DFT results

T-phase (P42/nmc) HfO2 (110) film with 6 layers of metal ions and vacuum on both sides, indexed on a 3.6 × 3.6 × 5.2 Å cell, with 1 HCl taken up on each face per 26 Å² cell by PBEsol on r²SCAN+rVV10 geometries (remark: not checked against measurements) => energy of the uncleaved crystal above the bulk monoclinic phase (space group P21/c) 134.8 meV per cation
hexagonal Ru (P6_3/mmc), atomic nitrogen adsorbed on the (0001) surface, unreconstructed, with the A step (close-packed, with a square microfacet), on the vicinal (01-19) surface with terraces 10.5 Å wide on average, between A and B steps in turn, one N per 8.1 Å of step, with N at the step, bonded to 2 Ru of the step's edge and 2 Ru of the step's foot by PBEsol => vertical position with respect to the bulk-terminated step edge (positive upward) -0.44 angstrom, signed horizontal distance from the ideal, unrelaxed step edge (downhill positive) 1.35 angstrom, shortest N-Ru interatomic distance 1.99 angstrom
vacant N site near the interface of Si3N4 on both polar faces of GaN, 5.5 Å into the amorphous Si3N4 from interface 1, the Ga face, (0001), of GaN against Si3N4, at a site bonded to 3 Si by r2SCAN (remark: one site in one model; shallow levels aren't counted; includes a wider rearrangement of the stack; the defect moves or rebonds away from this site) => stable charge state at the VBM of GaN 1 e, charge state with the lowest formation energy for E_F at the CBM of GaN -1 e
bare rutile-phase TiO2 (110) substrate, surface O atom (bonded to 2 Ti, and to Si of the adsorbate; 0.1 Å above the adsorbate-free surface's top heavy atom) beside the adsorbed product of the step SiMe3(NMe2) → SiMe3* + NMe2*, coverage 0.87 per nm² by r²SCAN ΔSCF on r²SCAN+rVV10 geometries (remark: its lab check passed, but had no case like this; the product may have lower forms) => O 1s XPS peak position on a binding-energy scale zeroed at the adsorbate-free surface's vacuum level and calibrated with one measured line 536.52 eV, ΔBE(O 1s) vs. the substrate peak 0.46 eV, initial-state contribution to the O 1s core-level shift relative to the substrate peak -0.26 eV, core-hole screening contribution to the O 1s BE shift relative to the substrate signal 0.72 eV
gas-phase dissociative ionization e⁻ + PdCp(NH2) → PdCp + NH2⁺ + 2 e⁻ by B2GP-PLYP-D3(BJ)//ωB97X-D3(BJ) (remark: not checked against measurements; a structure keeps a stray imaginary mode) => thermodynamic threshold (T = 0 K) 13.53 eV
amorphous Si3N4, surface groups: 4.3 NH2/nm² + 4.3 NH/nm², reaction [C2H2O2]H* + RuO4 → [C2H2O2]ORuO2(OH)* at a full inhibitor layer of acetic acid (bound by AcOH + NH2* → C2H3O2* + NH3; 4.3 per nm²), less one molecule per cell,, 1.16 nm² cell by optB88-vdW//r²SCAN+rVV10 (remark: not checked against measurements; its edge-sharing tetrahedra may be unusually reactive; one patch of a glass that a learned potential made; the slab has a lower form) => transition-state energy referenced to the reactants at infinite separation 0.62 eV, activation energy from the adsorbed state 1.37 eV, adsorbed-product state energy with respect to the isolated reactants -0.79 eV
gas-phase dissociation Cu(acac)(NH3)⁻ (in loosely held pieces) → Cu(NH3) + acac⁻, acac: acetylacetonato by ωB97M-V//ωB97X-D3(BJ) (remark: not checked against measurements; the ion is at best metastable; a dipole-bound anion wouldn't show in this basis) => dissociation energy (T = 0 K) 0.75 eV
the product complex of the gas-phase silylation SiH3N(CH3)2 + SiHCl3 → SiH3SiCl3 + HN(CH3)2, singlet by ωB97M-V//ωB97X-D3(BJ) (remark: not checked against measurements) => H_rel (298 K, separated reactants as zero) 18.0 kJ mol⁻¹
polar orthorhombic (Pca21) Hf0.5Zr0.5O2 with Ca on 3.12% of the cation sites and compensating vacancies on 1.56% of the O sites, (001) film at +3% biaxial strain, one quasi-random Zr16Hf15CaO63 cell, single domain, axis 1 the long one and 3 along the polarization as counted from fluorite by LDA (remark: not checked against measurements) => clamped-film piezoelectric coefficient d33,f along the film normal -7.11 pm/V
amorphous InGaZnO4 (cooled at 270 K/ps), Zn atom (bonded to 4 O; 2.86 Å from the defect) at an O vacancy (charge +2; the missing O was bonded to 1 In, 1 Ga and 2 Zn; nearest metals Ga at 2.2 Å, In at 2.4 Å, Zn at 2.7 Å, Zn at 2.9 Å and Ga at 3.3 Å) by LAK on r²SCAN geometries (remark: such values missed their lab check; a learned potential made the glass) => electric quadrupole interaction constant C_Q(⁶⁷Zn) 24.1 MHz
the gas-phase addition WO2Cl2 + HI → WO(OH)Cl2I by ωB97M-V//ωB97X-D3(BJ) (remark: not checked against measurements; part of the path wasn't followed, so the barrier may be higher) => H(TS) − H(separated reactants) at 298 K on the singlet (S = 0) surface 47.8 kJ mol⁻¹
reaction Al(CH3)3* → Al(CH3)2* + CH3* on Al/Ni-terminated NiAl(110) precovered with 7.5 Cl per nm², 0.94 nm² cell by RPBE//rev-vdW-DF2 (remark: the reactant is unbound in this method, so this means little) => E_a from the adsorbed reactant 1.31 eV
amorphous In-Ga-Zn-O (In:Ga:Zn = 3:1:1), H atom (neighbours Ga at 1.67 Å (which has 4 O), In at 2.03 Å (5 O); nearest O at 2.50 and 2.64 Å) at an O vacancy holding two H (charge +2; as one H on metal and a hydroxyl; the missing O was bonded to 3 In and 1 Ga; nearest metals Ga at 1.7 Å, In at 2.3 Å, In at 2.6 Å, In at 2.9 Å and In at 3.3 Å) by HSE06 on r²SCAN geometries (remark: such values missed their lab check, which had only other elements; a learned potential made the glass) => electric quadrupole coupling constant C_Q of the ²H nucleus 0.060 MHz, electric field gradient asymmetry parameter 0.31
the reaction CCCC* → 2 C2* on Si-terminated NiSi2(111) by harmonic transition-state theory on r²SCAN+rVV10//rev-vdW-DF2 (remark: the same calculation in rev-vdW-DF2 missed its lab check on barriers; the surface itself rearranges) => log10(k_f/s⁻¹) at 200 °C 5.8, log10(k_f/s⁻¹) at 300 °C 7.1, log10(k_f/s⁻¹) at 400 °C 8.1, log10 of the reverse rate constant in s⁻¹ at 300 °C, per site at unit coverages 6.6
gaseous RhCl(NH2)⁻, triplet, anion of: amidochlororhodium by ωB97X-D3(BJ) => Rh–Cl interatomic distance 2.361 angstrom, Rh–N interatomic distance 1.976 angstrom, Cl–Rh–N angle 180 deg
clean (110) surface of molybdenum, reaction [C8H17S]* + MoCl5 → Cl* + [C8H17S]MoCl4* at a full inhibitor layer of 1-octanethiol (bound by OctSH → C8H17S* + ½ H2; 5.9 per nm²), less one molecule per cell,, 1.54 nm² cell, gas at 10 Pa by transition-state theory on rev-vdW-DF2//r²SCAN+rVV10 (remark: not checked against measurements; each molecule is taken to wait as the bound ion; from a constrained structure, not a true saddle; the rate leaves out the wait in a deeper state, so may be far too fast; the reference layer relaxed to a lower form; the top may be a constrained point on the way into the layer; with estimated vibrations) => log10 of the back-reaction rate constant in s⁻¹ at 400 °C -14.4, base-10 logarithm of the reactive sticking coefficient, 400 °C -5.9
vacancy on an inner site of N in free-standing monolayer WSi2N4 by HSE06 (remark: such values missed their lab check) => (2−/1−) charge transition level above the VBM 2.90 eV, (2−/1−) charge transition level below the CBM -0.26 eV, charge-state transition energy E(-1/-2) on the absolute vacuum scale -2.59 eV
the reaction CuCl* + SiH3* → Cu* + SiH3Cl* on Cu(111) by rev-vdW-DF2 (remark: this method missed its lab check; the saddle is only one stage's, and another may be higher; DFT didn't follow the whole path) => activation barrier from reactants adsorbed at infinite separation 0.56 eV
the aqueous cleavage of the Si-O bond of Si(OH)3-OSiH3 (a cluster model of SiO2) by water, 6 further explicit waters, in pure water, associative path by LC-ωPBE-D3(BJ)/SMD//B3LYP-D4 (remark: this method missed its lab check) => Gibbs free energy of association of the separated reactants into the reactant complex at 25 °C 12.2 kJ mol⁻¹, relative Gibbs energy of intermediate 1 (adduct, 25 °C, separated reactants = 0) 77.3 kJ mol⁻¹, second-intermediate free energy referenced to the free reactants (adduct, 25 °C) 72.9 kJ mol⁻¹, relative Gibbs energy of the post-reaction complex (25 °C, separated reactants as zero) 23.1 kJ mol⁻¹
methylated a-SiO2 (SiOCH model) with 2.8 Si-CH3 and 1.4 OH per nm², reaction Ru(cymene)(chd) → Ru(cymene)* + chd (Ru(cymene)(chd) = (1,3-cyclohexadiene)(p-cymene)ruthenium), 1.45 nm² cell by r²SCAN+rVV10 (remark: one patch of a glass that a learned potential made; the slab may have a lower form) => Bader charge on the reacting O atom in the transition state -1.46 e, Bader charge on the reacting Ru atom in the transition state 0.57 e
C2 adsorbed on Si-terminated MnP-type RhSi(011) (axes b < a < c) by rev-vdW-DF2 (remark: this method missed its lab check) => formation energy referenced to gas-phase CH4 and H2 4.51 eV
hexagonal AlN (P6_3mc), substitutional O solute on the N site at the (0001) deformation fault (I2), charge +1 by PBEsol on r²SCAN geometries (remark: not checked against measurements) => dopant segregation energy at the site closest to the fault plane, taken from the side of the polar fault with the lower dopant energy, negative values meaning segregation is favored 0.227 eV, dopant segregation energy at the most favorable site near the fault, taken from the side of the polar fault with the lower dopant energy, negative values meaning segregation is favored 0.028 eV
4H-SiC(0001), with one H on each top Si atom, (dimethylamino)trimethylsilane adsorbed, 0.98 nm² cell by rev-vdW-DF2//r²SCAN+rVV10 (remark: not checked against measurements; on the hexagonally stacked one of this polytype's two terraces) => molecular E_ads, negative for exothermic adsorption -0.41 eV
gas-phase dissociative electron attachment e⁻ + TiCl3(SMe) → TiCl2(SMe) + Cl⁻ by PBE0-D3(BJ)//ωB97X-D3(BJ) (remark: not checked against measurements) => thermodynamic threshold (T = 0 K) 0.46 eV